First-principles data

tetragonal BiOCl
functional: DD-RSH-CAM with spin-orbit coupling
calculated excess of the least direct gap over the band gap by DD-RSH-CAM: 0.72 eV

ordered GaI0.5Br0.5 (Amm2)
functional: r2SCAN+D4
net magnetic moment: 0.00 μB/atom

TaPt2 (Immm)
functional: phonons alone in PBEsol, at 300 K
mean free path of electrons at 300 K: 9.1 nm

Pt2B (P6_3/mmc)
functional: r2SCAN+rVV10, from the Fermi surface
mean plasma frequency: 6.07 eV

V2CAs (P6_3/mmc)
functional: DFT (r2SCAN)
density: 6.66 g/cm³
energy above competing phases: 12 meV/atom
cohesive energy: 5.58 eV/atom
states at Fermi level: 0.59 per eV per atom
expt.: density = 6.63 g/cm³ (theoretical density from lattice parameters)

KMgAsO3 (P2_13)
functional: DFT (r2SCAN)
calculated least direct gap: 4.84 eV

beta-Li2BeSiO4
functional: hybrid DFT (HSE06)
calculated band gap: 8.04 eV

TiMo2Ga (Fm-3m)
functional: DFT (LDA)
net magnetic moment: 0.00 μB/atom

Cs3As2Cl9 (P-3m1)
functional: r2SCAN+rVV10
field gradient Vzz at As: -4.44 10²¹ V/m²
asymmetry η of the gradient at As: 0.00
quadrupole resonance frequency of ⁷⁵As: 16.7 MHz
quadrupole coupling of ⁷⁵As: 33.4 MHz

CaPb3Br8 (P-43m)
functional: r2SCAN+rVV10
density: 5.59 g/cm³
energy above competing phases: 53 meV/atom
cohesive energy: 3.26 eV/atom

CaPt2Al2 (I4/mmm)
functional: DFT (PBEsol)
calculated band gap: 0.00 eV

ThW2O8 (I4/m)
functional: r2SCAN, harmonic
lowest optical phonon at Γ (negative if imaginary) by r2SCAN: 64 cm⁻¹
highest phonon at Γ without the LO shift by r2SCAN: 1016 cm⁻¹
lowest phonon among the waves that double the cell (negative if imaginary) by r2SCAN: -38 cm⁻¹
most imaginary phonon (negative, or 0 if there is none) by r2SCAN: -38 cm⁻¹
top of the phonon spectrum by r2SCAN: 1016 cm⁻¹

zinc blende MnSe
functional: r2SCAN+rVV10
density-of-states mass of the electrons: 1.17 mₑ
electron mass in the lightest direction: 1.21 mₑ
electron mass in the heaviest direction: 1.21 mₑ
electrons' distance to the next band at their edge: 0.62 eV
density-of-states mass of the holes: 9.03 mₑ
hole mass in the lightest direction: 4.14 mₑ

Ba2P (Fm-3m)
functional: DFT (r2SCAN)
density: 4.47 g/cm³
energy above competing phases: 17 meV/atom
cohesive energy: 3.51 eV/atom
states at Fermi level: 0.56 per eV per atom

Ni3Sn-type LaAl3 (P63/mmc)
functional: isotropic Eliashberg theory in PBEsol
superconducting temperature by isotropic Eliashberg theory: 0.0 K

Pt2Cu2Ga (I4/mmm)
functional: DFT (r2SCAN)
volume: 13.5 Å³/atom